* F_O defect in amorphous InGaZnO4, at an O site originally bonded to Ga at 1.92 Å, Zn at 2.00 Å, Ga at 2.11 Å, In at 2.25 Å: HSE06 (relaxed in HSE06) (remark: a learned potential made the glass; not checked against measurements; one site in one model) ΔE for filling V_O with ½F2 (q = 0 → +1, E_F = E_CBM, negative if favorable) -5.04 eV, ΔE for filling V_O with ½F2 (q = +2 → +1, E_F = E_CBM, negative if favorable) -4.73 eV